Computed values

PBEsol on HSE06 geometries gives a complex of oxygen-site nitrogen and oxygen-site nitrogen (NO–NO) in monoclinic HfO₂ (space group P2₁/c) (charge -1, spin 1/2, on the O site with 4 Hf at a mean 2.20 Å and the O site with 4 Hf at a mean 2.20 Å, about Ci symmetry, nucleus: Hf with 6 O at 2.06 to 2.27 Å and 1 N at 2.23 Å, 2.23 Å from the atom with the most spin, mean of 2 alike) (remark: this charge is never the stable one; the isotropic part lacks core polarization) an isotropic component of the ¹⁷⁷Hf hyperfine tensor of 16.8 MHz and a dipolar ¹⁷⁷Hf hyperfine coupling constant T (A∥ = a_iso + 2T) of 3.30 MHz.